DFT results

LAK with a full core hole on r²SCAN geometries gives an O atom (neighbours Zn at 2.03 Å (which has 5 O), In at 2.11 Å (5 O), In at 2.19 Å (6 O), Zn at 2.21 Å (5 O)) in amorphous phase of InGaZnO4 (3 K/ps quench) (defect-free, quenched sample 5, 1 eV broadening, energy scale calibrated to ZnO's measured peak) (remark: such values missed their lab check; a learned potential made the glass) an onset of the O K-edge absorption (where the cross-section reaches 0.25 Mb) of 531.19 eV, a centroid of the O K-edge absorption (over 528 to 548 eV) of 538.32 eV, a peak energy of the O K-edge absorption (1st of 3 peaks) of 532.7 eV, a peak energy of the O K-edge absorption (2nd of 3 peaks) of 535.6 eV and a peak energy of the O K-edge absorption (3rd of 3 peaks) of 539.5 eV.